With r2SCAN-D4//ωB97X-D3(BJ), we obtain for the gas-phase dissociation Mo(CO)(NO) → Mo(NO) + CO (remark: not checked against measurements; a ground state's spin is unsure) a bond dissociation energy at 0 K of 1.44 eV.